DFT results

A 2D form of In$_4$Se$_3$S (space group Pm, No. 6) (1 layer thick) was studied in HSE12 (remark: doubtful), where its electron affinity equals 3.98 eV. The (110) surface of MgZrNi$_2$Bi$_2$ (space group I$\bar{4}$2d, No. 122) (thickness t = 4.4 Å) was studied in LDA, where its electron affinity equals 3.90 eV.